Calculated properties

| crystal | space group | method | remark | heat of formation [eV per atom] |
|---|---|---|---|---|
| Ga6P5N | P31m, #157 | WC | doubtful: it includes the strain energy of another functional's geometry | -0.4 |